formula & symmetry & system & expt. & method & remark & result \\
\hline
CuK2P4O12 & P21/c & - & - & DFT (r2SCAN) & - & rigidity modulus 12 GPa; Young modulus 30 GPa \\
FeCu7Lu24O48 & P-1 & - & - & r2SCAN+U & - & computed band gap Eg 0.60 eV \\
SnBaO3 & C2/c & - & SnBaO3 (Pm-3m): density = 7.24 g/cm³ & DFT (r2SCAN) & - & mass density 5.07 g cm⁻³; decomposition energy (negative if stable) 223 meV atom⁻¹; E_coh per atom 5.00 eV atom⁻¹ \\
W8VBa7O32 & P1 & (01-2) facet & - & DFT (r2SCAN) & - & surface energy 0.49 J/m² \\
Sr4Ge3O10 & I4/mmm & - & - & DFT (r2SCAN) & - & magnetic moment 0.00 μB per atom \\
Cr7NiNd8O24 & P-1 & - & - & r2SCAN+U & - & rigidity modulus 95 GPa; Young modulus 244 GPa \\
AuBe7Cd32Te40 & I-4 & - & - & r2SCAN+rVV10 & - & mass density 5.83 g cm⁻³; decomposition energy (negative if stable) 23 meV atom⁻¹; E_coh per atom 2.64 eV atom⁻¹; density of states at the Fermi level 0.12 per eV per atom \\
B-type Sm2O3 & - & (20-1) facet & - & G₀W₀@r2SCAN, with the vacuum from r2SCAN & 4f levels left out & EA (G0W0) 1.44 eV; ionisation potential of the most stable crystal face from one-shot GW 7.33 eV \\
Al4Nb2Mg & I4/mmm & - & - & DFT (r2SCAN) & - & rigidity modulus 49 GPa; Young modulus 127 GPa \\
realgar (As4S4) & P21/c & - & - & TASK & - & computed min. direct gap minus Eg (TASK mGGA) 0.20 eV \\
GaSb & - & interstitial H (H_i) & - & r2SCAN+rVV10 & sensitive to the k-mesh, may include the filling of a band & binding energy of a single interstitial H atom -1.74 eV \\
ZrSnO4 & Cmmm & - & - & DFT (r2SCAN) & - & mass density 6.06 g cm⁻³; decomposition energy (negative if stable) 41 meV atom⁻¹; E_coh per atom 6.15 eV atom⁻¹ \\
HfNbGaC & P63mc & - & - & DFT (r2SCAN) & - & rigidity modulus 111 GPa; Young modulus 275 GPa \\
fcc Fe & Fm-3m & (111) surface & - & BEEF-vdW, on RPBE's structures & - & adsorption energy ΔE_H calculated with the BEEF-vdW functional -0.52 eV; adsorption energy ΔE_Cl calculated with the BEEF-vdW functional -1.65 eV; ΔE_H* − ΔE_Cl* from BEEF-vdW 1.13 eV \\
AlBi3S6 & Cmc21 & - & - & r2SCAN+rVV10 & - & atomic volume 24.3 Å³ per atom \\
SnTi3O8 & P2 & - & - & r2SCAN+rVV10 & - & mass density 5.11 g cm⁻³; decomposition energy (negative if stable) 16 meV atom⁻¹; E_coh per atom 6.42 eV atom⁻¹ \\